Simulation summary

Formula; Space group; Case; measured; Method; Remark; Result
Rb4HfSe4 (rubidium hafnium selenide); I-42m; biaxially strained by +1.5% in the (001) plane; -; HSE06 hybrid DFT; -; calculated band gap 2.9 eV
C4H8N2O2S; P-1; -; -; r²SCAN+D3(BJ); -; energy of formation -0.2 eV per atom
WNb2S6 (tungsten niobium sulfide); P-6m2; at p = 1.5 GPa; -; LAK; -; calculated band gap 0.0 eV
W3GaC2; P63/mmc; -; -; r2SCAN meta-GGA; -; "density 14.44 g/cm³; mean distance to the nearest neighbour 2.228 Å; lattice constant a 3.067 Å; lattice constant c 18.23 Å; mean distance from the W site to its first shell of neighbours 2.145 Å"
TaNbNiAl; F-43m; -; -; r2SCAN meta-GGA; -; energy of formation 0.0 eV per atom
rock-salt HfN; Fm-3m; -; Debye temperature = 421 K (B1, calorimetric, computed per mole of metal atoms only, low-temperature specific heat); MACE-MPA-0 (machine-learned potential); -; elastic Debye temperature 449.3 K
C4HN5; P21/c; +0.5% uniaxial strain along [100]; -; r²SCAN+D3(BJ); -; calculated band gap 4.2 eV
Li2ZnGeSe4; I-42m; -; -; HSE06 hybrid DFT; doubtful; hole mass (harmonic mean over directions) 0.517 m_e
BaLi4Bi2 intermetallic; R-3m; -; -; r2SCAN meta-GGA; -; energy of formation -0.8 eV per atom
BeCdSiO4; I-4; on the lattice of BeCdGeO4; -; TM; -; mean electron mass 0.40 electron masses
Pd6Pt intermetallic; C2/m; -; -; MACE-MPA-0 (machine-learned potential); -; bulk modulus 159 GPa
Kr; Fm-3m; biaxially strained by +2% in the (111) plane; -; PBEsol+D3(BJ)+SOC; doubtful; hole mass (harmonic mean over directions) 2.763 m_e
TaCr4Al3; P4/mmm; -; -; PET-OMat-S (machine-learned potential); -; bulk modulus 138 GPa
C4F6; R-3m; biaxially strained by +1% in the (0001) plane; -; r²SCAN+D3(BJ); -; "energy relative to the unstrained cell 0.134 meV/atom; mean in-plane stress, positive in tension 0.154 GPa"
Sr3MnN3; P63/m; spins ferromagnetic; -; vdW-DF-cx; -; net moment 0.2 μB per atom
C16H12N8Te2; P-1; -; -; rVV10; doubtful; mean electron mass 4.24 electron masses
NaCa2BiO5 (sodium calcium bismuth oxide); Immm; -; -; DFT (PBEsol); without LO-TO splitting; top optical phonon 685 cm⁻¹
RhCo2Cu2Al intermetallic; Imm2; -; -; vdW-DF; -; calculated band gap 0.0 eV
Sr2CuAuO4; C2/m; -; -; HSE06 hybrid DFT; doubtful: two programs disagree under PBEsol; mean electron mass 1.31 electron masses
BaNi4O7 (barium nickel oxide); P6_3/m; lattice fixed to that of BaFe4O7; -; HSE06 hybrid DFT; doubtful; largest spin moment on one atom 1.861 μB
CsTmO2; R-3m; -; -; DFT (PBEsol); -; "density of states within about 0.2 eV of the Fermi level 1.504 states/eV per atom; mean Fermi velocity 0.341 10⁵ m/s; spin polarisation near the Fermi level -100 %; shear modulus (Hill average) 41.30 GPa; Young's modulus (Hill average) 106.5 GPa; elastic constant C11 165.1 GPa"
Sr3Zn4Si2; C2/m; at 1.5 GPa; -; PET-OMat-S (machine-learned potential); -; volume 24 Å³ per atom
C14H4Se12; P-1; -; -; rVV10; -; volume 17 Å³ per atom
Mn2Ni2Al7 intermetallic; C2/m; -; -; PBEsol+DMFT; -; "largest lasting moment of a d shell in the paramagnet 0.516 μB; largest instantaneous moment of a d shell 1.980 μB; mass enhancement of the quasiparticles 1.442"
Sc3Ni2Cd intermetallic; P4/mmm; -; -; PET-OMat-S (machine-learned potential); -; bulk modulus 85 GPa
Na5InF8; I-4; -; -; HSE06 hybrid DFT; -; energy of formation -2.8 eV per atom
Y3PtCd2; P-3m1; -; -; LAK; doubtful: it includes the strain energy of another functional's geometry; energy of formation -0.6 eV per atom
ordered In0.2Ga0.8P; Cm; -; -; r2SCAN meta-GGA; -; mean electron mass 0.31 electron masses
LiYbAg2Sb2 (lithium ytterbium silver antimonide); P-3m1; biaxially strained by +3% in the (0001) plane; -; r2SCAN meta-GGA; -; volume 23 Å³ per atom
Ca2Cu2CoO2S2; I4/mmm; -; -; r2SCAN meta-GGA; doubtful: it includes the strain energy of another functional's geometry; energy of formation -1.5 eV per atom
Zn6Hg2S6TeSe; Imm2; -; -; DFT (PBEsol); -; volume 22 Å³ per atom
Pd3Cu2; R-3m; on the lattice of Ni3Cu2; -; HSE06 hybrid DFT; -; calculated band gap 0.0 eV